Simulation summary

Formula  Theory  Result
V8N(110)/K3Bi(10-11) stack  r²SCAN+rVV10  shortest distance across 2.80 Å; interface dipole 2.39 eV
Pn-3m Ag2O(110) on P3221 SiO2(01-11)  r²SCAN+rVV10 with HSE06 band edges  valence offset (film less substrate) 2.80 eV; conduction offset (film less substrate) -4.03 eV